Computed values

compound & space group & system & method & remark & ΔE$_{sub}$ [eV] \\
\hline
Ta5Ga2C3 & R-3m & Si substituting for Ga, 1 in 8 & DFT (LDA) & doubtful: it includes the strain energy of another functional's geometry & 0.02 \\
Sr$_3$CaHf$_4$O$_{12}$ (strontium calcium hafnium oxide) & Pm, monoclinic & substitutional Ti impurity at the Hf site (site 2 of 2), 1 out of 8 & r2SCAN+rVV10 & doubtful: it includes the strain energy of another functional's geometry & 1.22 \\
Ca$_4$Rh$_3$H$_{12}$ (calcium rhodium hydride) & Im$\bar{3}$m, cubic & substitutional F impurity at the H site (1-fold site), 1 out of 24 & rMS-RPBEl & doubtful: it includes the strain energy of another functional's geometry & -3.21 \\
V$_{12}$Al$_3$Ge (vanadium aluminum germanide) & Pmmm, orthorhombic & substitutional Ga impurity at the Al site (site 2 of 2), 1 out of 6 & DFT-PBEsol & - & -0.29 \\
M-fergusonite LuNbO$_4$ & - & substitutional La impurity at the Lu site, 1 out of 4 & r2SCAN+D3(BJ) & - & 0.44 \\
LiRhF$_6$ (lithium rhodium fluoride) & R$\bar{3}$, rhombohedral & substitutional Ir impurity at the Rh site, 1 out of 4 & vdW-DF & doubtful: it includes the strain energy of another functional's geometry & -0.85 \\
3R-AgInO$_2$ & - & substitutional Ca impurity at the Ag site, 1 out of 7 & DFT-PBEsol & - & -3.48 \\
V$_6$AlGe (vanadium aluminum germanide) & Pm$\bar{3}$, cubic & substitutional Pb impurity at the Ge site, 1 out of 4 & DFT-PBEsol & - & 2.19 \\
Al1 As2 In3 Sb2 & C2, monoclinic & substitutional Zn impurity at the Al site, 1 out of 5 & DFT (LDA) & - & 0.74 \\
Ca4MgAg5 & P4/mmm & In substituting for Mg, 1 in 4 & DFT (LDA) & doubtful: it includes the strain energy of another functional's geometry & 0.09 \\
intermetallic CoPt$_6$In & Pmmm, orthorhombic & substitutional Fe impurity at the Co site, 1 out of 4 & PET-OMat-S (machine-learned potential) & - & -0.71 \\
hexagonal WSi$_2$ & P6$_2$22, hexagonal & substitutional Co impurity at the Si site, 1 out of 18 & DFT-PBEsol & - & 0.23 \\
B1 O3 Sb1 Sr3 & P6$_3$/mmc, hexagonal & substitutional P impurity at the Sb site, 1 out of 6 & r2SCAN+D3(BJ) & doubtful: it includes the strain energy of another functional's geometry & 0.23 \\
Cs$_3$LaI$_6$ (cesium lanthanum iodide) & P4$_2$/m, tetragonal & substitutional Sr impurity at the La site, 1 out of 4 & DFT-PBEsol & - & 1.99 \\
Pb2TiSnO6 & R3 & Al substituting for Pb (site 2 of 2), 1 in 8 & r2SCAN+rVV10 & doubtful: it includes the strain energy of another functional's geometry & -1.85 \\
intermetallic Y$_2$PtCu$_4$Ga$_3$ & P$\bar{4}$m2, tetragonal & substitutional La impurity at the Y site, 1 out of 8 & vdW-DF2 & doubtful: it includes the strain energy of another functional's geometry & -0.08 \\
intermetallic Ba$_7$Al$_{13}$ & P$\bar{3}$m1, trigonal & substitutional La impurity at the Ba site (site 2 of 4), 1 out of 14 & DFT-HSE06 & - & -0.76 \\
Ba1 O9 Si4 & P$\bar{6}$c2, hexagonal & substitutional Rh impurity at the Si site (4-fold site), 1 out of 8 & SevenNet-0 (machine-learned potential) & - & 7.88 \\
B1 GaN & - & substitutional Sb impurity at the Ga site, 1 out of 27 & PET-OMat-S (machine-learned potential) & - & 2.31 \\
C2 Hf1 N2 Ti3 & P4mm, tetragonal & substitutional Mo impurity at the Ti site (site 1 of 3), 1 out of 12 & DFT-PBEsol & - & 2.86 \\
Rh$_5$GaS$_8$ (rhodium gallium sulfide) & F222, orthorhombic & substitutional N impurity at the S site (next to 1 Ga and 3 Rh), 1 out of 16 & DFT-r2SCAN & - & 2.56 \\
Na$_3$CrH$_6$ (sodium chromium hydride) & R$\bar{3}$, rhombohedral & substitutional Zn impurity at the Cr site, 1 out of 7 & r2SCAN+rVV10 & - & 2.85 \\
Cu2ZnSnS4 & I-42m & Na substituting for Zn, 1 in 4 & DFT-r2SCAN & - & 0.15 \\
H2 S2 Se1 Th2 & - & substitutional Bi impurity at the Se site in a sheet, 1 out of 4 & rMS-RPBEl & doubtful: it includes the strain energy of another functional's geometry & 3.67 \\